{"formula": "FeGa2Al6", "sg": "P-62m", "xc": "r2SCAN", "ρ × λ (worst axis) [×10⁻¹⁶ Ω m²]": 41.3}
{"formula": "Y4Ta2Al3C3", "sg": "C2/c", "xc": "r2SCAN", "ρ × λ (worst axis) [×10⁻¹⁶ Ω m²]": 85.5}
{"formula": "HfTa3Ga2", "sg": "Fmm2", "xc": "r2SCAN", "ρ × λ (worst axis) [×10⁻¹⁶ Ω m²]": 27.1}
{"formula": "Hf2ZrRhAu2Al3", "sg": "Amm2", "xc": "r2SCAN", "ρ × λ (worst axis) [×10⁻¹⁶ Ω m²]": 51.2}
{"formula": "Ba2GeBiAs", "sg": "P2_1/m", "xc": "r2SCAN+rVV10", "ρ × λ (worst axis) [×10⁻¹⁶ Ω m²]": 287}
{"formula": "Hf2Co2Si", "sg": "Cmmm", "xc": "r2SCAN", "ρ × λ (worst axis) [×10⁻¹⁶ Ω m²]": 23.0}
{"formula": "RuPt8", "sg": "I4/mmm", "xc": "r2SCAN", "ρ × λ (worst axis) [×10⁻¹⁶ Ω m²]": 7.96, "degree of spin polarization of the current [%]": 31}
{"formula": "SmNiB4", "sg": "I4/mmm", "xc": "r2SCAN", "ρ × λ (worst axis) [×10⁻¹⁶ Ω m²]": 23.0}